Simulation summary

| Compound | Space group | Case | Functional | Remark | Result |
|---|---|---|---|---|---|
| Mg2GaBiO6 | R3 | -4.5% biaxial strain in the (10-10) plane, other dimensions held | r²SCAN | - | total energy per atom referenced to zero strain 58.01 meV atom⁻¹; average of the two in-plane principal stresses (tension taken as positive) -20.77 GPa |
| Cu6SnWSe4S4 | Imm2 | +1.6% biaxial strain in the (010) plane | PET-OMat-S (machine-learned potential) | - | total energy per atom referenced to zero strain 2.975 meV atom⁻¹; average of the two in-plane principal stresses (tension taken as positive) 1.369 GPa |
| AgCu2PS4 | Pmn21 | +0.8% uniaxial strain along [010] | PET-MAD-S 1.6+D3(BJ) (machine-learned potential) | - | total energy per atom referenced to zero strain 0.220 meV atom⁻¹; longitudinal stress in uniaxial tension (+) or compression (−) 0.505 GPa |
| RbSnInBr4Cl2 | C2 | -2.4% biaxial strain in the (001) plane, other dimensions held | r²SCAN | - | total energy per atom referenced to zero strain 5.694 meV atom⁻¹; average of the two in-plane principal stresses (tension taken as positive) -1.064 GPa |
| V2B3 | Cmcm | +2% uniaxial strain along [100] | PET-OMat-S (machine-learned potential) | - | total energy per atom referenced to zero strain 4.374 meV atom⁻¹; longitudinal stress in uniaxial tension (+) or compression (−) 7.627 GPa |
| Rb2KTeH | P4/mmm | +3% uniaxial strain along [100], other dimensions held | r²SCAN+D3(BJ)-ATM | - | total energy per atom referenced to zero strain 3.208 meV atom⁻¹; longitudinal stress in uniaxial tension (+) or compression (−) 1.004 GPa |
| In3SbSe2 | I4/mmm | +2.4% uniaxial strain along [110] | MACE-MPA-0 (machine-learned potential) | - | total energy per atom referenced to zero strain 3.209 meV atom⁻¹; longitudinal stress in uniaxial tension (+) or compression (−) 1.524 GPa |
| BaZnO2 | P3121 | -3.6% uniaxial strain along [0001] | MACE-MPA-0+D3(BJ) (machine-learned potential) | - | total energy per atom referenced to zero strain 5.934 meV atom⁻¹; longitudinal stress in uniaxial tension (+) or compression (−) -3.098 GPa |
| thortveitite-type Sc2Si2O7 | - | +1% uniaxial strain along [001], other dimensions held | r²SCAN | - | total energy per atom referenced to zero strain 0.942 meV atom⁻¹; longitudinal stress in uniaxial tension (+) or compression (−) 2.603 GPa |
| AlBN2 | P-4m2 | -3% uniaxial strain along [100] | rVV10 | - | total energy per atom referenced to zero strain 12.90 meV atom⁻¹; longitudinal stress in uniaxial tension (+) or compression (−) -16.78 GPa |
| KIF2 | P63/mmc | +3% biaxial strain in the (10-10) plane, other dimensions held | LDA+SOC | - | total energy per atom referenced to zero strain 6.898 meV atom⁻¹; average of the two in-plane principal stresses (tension taken as positive) 1.463 GPa |
| HgTe | F-43m | -1.5% uniaxial strain along [110] | r²SCAN | - | total energy per atom referenced to zero strain 0.865 meV atom⁻¹; longitudinal stress in uniaxial tension (+) or compression (−) -0.549 GPa |
| Sc4TiO8 | C2/m | -1.5% biaxial strain in the (010) plane | r²SCAN | - | total energy per atom referenced to zero strain 4.708 meV atom⁻¹; average of the two in-plane principal stresses (tension taken as positive) -4.182 GPa |
| CuBS2 | I-42d | -1% uniaxial strain along [110] | vdW-DF | - | total energy per atom referenced to zero strain 0.678 meV atom⁻¹; longitudinal stress in uniaxial tension (+) or compression (−) -1.434 GPa |
| AlSiP | P3m1 | -3% biaxial strain in the (0001) plane | PBEsol | - | total energy per atom referenced to zero strain 23.52 meV atom⁻¹; average of the two in-plane principal stresses (tension taken as positive) -6.323 GPa |
| Rh4Sn3Pb5 | P-43m | -1.2% uniaxial strain along [110] | rMS-RPBEl | - | total energy per atom referenced to zero strain 0.183 meV atom⁻¹; longitudinal stress in uniaxial tension (+) or compression (−) -0.304 GPa |
| ordered Mg0.5Zn0.25Cd0.25Te | Pm | -1.2% biaxial strain in the (001) plane | AM05 | - | total energy per atom referenced to zero strain 1.742 meV atom⁻¹; average of the two in-plane principal stresses (tension taken as positive) -0.686 GPa |
| ordered KTa0.5Nb0.5O3 | Imm2 | -2% biaxial strain in the (010) plane | PBEsol | doubtful: the cell's symmetry or starting geometry may have kept it from a lower structure | total energy per atom referenced to zero strain 11.94 meV atom⁻¹; average of the two in-plane principal stresses (tension taken as positive) -8.730 GPa |
| TiAuIn | F-43m | +1% biaxial strain in the (001) plane | WC | - | total energy per atom referenced to zero strain 1.800 meV atom⁻¹; average of the two in-plane principal stresses (tension taken as positive) 1.395 GPa |
| ordered Mg0.5Cd0.5S | R3m | +1.5% biaxial strain in the (0001) plane, other dimensions held | PBEsol | - | total energy per atom referenced to zero strain 4.284 meV atom⁻¹; average of the two in-plane principal stresses (tension taken as positive) 1.946 GPa |
| Cs2SrCdCl6 | Fm-3m | -1.6% biaxial strain in the (110) plane | r²SCAN+D4 | - | total energy per atom referenced to zero strain 2.573 meV atom⁻¹; average of the two in-plane principal stresses (tension taken as positive) -0.824 GPa |
| Ga2BP3 | P3m1 | +2.4% uniaxial strain along [0001] | PBEsol | - | total energy per atom referenced to zero strain 6.397 meV atom⁻¹; longitudinal stress in uniaxial tension (+) or compression (−) 5.138 GPa |
| zinc-blende CdSe | F-43m | -1% uniaxial strain along [110] | WC | - | total energy per atom referenced to zero strain 0.396 meV atom⁻¹; longitudinal stress in uniaxial tension (+) or compression (−) -0.444 GPa |
| Mg3SSe2 | Immm | +2% biaxial strain in the (001) plane | r²SCAN+rVV10 | - | total energy per atom referenced to zero strain 7.297 meV atom⁻¹; average of the two in-plane principal stresses (tension taken as positive) 3.007 GPa |
| TiGeO4 | Cmmm | +1.5% uniaxial strain along [001], other dimensions held | BLYP | - | total energy per atom referenced to zero strain 3.188 meV atom⁻¹; longitudinal stress in uniaxial tension (+) or compression (−) 6.331 GPa |
| GaN | - | +2.4% uniaxial strain along [1-100], other dimensions held | PBEsol | - | total energy per atom referenced to zero strain 6.714 meV atom⁻¹; longitudinal stress in uniaxial tension (+) or compression (−) 7.980 GPa |
| Ti6HfNb2In3 | Cmmm | +2.4% biaxial strain in the (001) plane | PET-OMat-S (machine-learned potential) | - | total energy per atom referenced to zero strain 6.044 meV atom⁻¹; average of the two in-plane principal stresses (tension taken as positive) 2.293 GPa |
| Zn4OTe3 | P-43m | +3% biaxial strain in the (001) plane | r²SCAN | - | total energy per atom referenced to zero strain 9.231 meV atom⁻¹; average of the two in-plane principal stresses (tension taken as positive) 2.032 GPa |
| chalcopyrite CuGaSe2 | - | -0.5% biaxial strain in the (100) plane | PET-OMat-S (machine-learned potential) | - | total energy per atom referenced to zero strain 0.283 meV atom⁻¹; average of the two in-plane principal stresses (tension taken as positive) -0.391 GPa |
| K4H2ClBr | P2/m | -3% biaxial strain in the (001) plane | PBEsol+D3 | - | total energy per atom referenced to zero strain 3.988 meV atom⁻¹; average of the two in-plane principal stresses (tension taken as positive) -0.810 GPa |
| AlB4N5 | I-4m2 | -2.25% biaxial strain in the (001) plane, other dimensions held | PET-OMAD-S (machine-learned potential) | - | total energy per atom referenced to zero strain 16.97 meV atom⁻¹; average of the two in-plane principal stresses (tension taken as positive) -18.96 GPa |
| NaSrAlH6 | F-43m | +3% shear strain between [001] and [110] | PET-MAD-S 1.6 (machine-learned potential) | - | total energy per atom referenced to zero strain 0.823 meV atom⁻¹; shearing stress (τ) 0.821 GPa |